CrZnP2O7 (P-1, No. 2) was studied in r²SCAN+U, where its average Bader volume per Zn atom equals 9.1 Å^3, its average Bader volume per Cr atom equals 11.5 Å^3, its average Bader volume per P atom equals 2.7 Å^3 and its average Bader volume per O atom equals 13.7 Å^3.

Within r²SCAN, lithium pyrosilicate (P-42_1m, No. 113) is found to have an average Bader volume per Li atom of 3.1 Å^3, an average Bader volume per Si atom of 2.8 Å^3 and an average Bader volume per O atom of 17.0 Å^3.